First-principles data

Q: What does DD-RSH-CAM give for antimony(V) chloride (P6<sub>3</sub>/mmc) (1 GPa)?
A: The computed energy gap is 4.61 eV.

Task: estimate the N12-SX result for HfTiSSe<sub>3</sub> (Pm).
Answer: computed energy gap 0.51 eV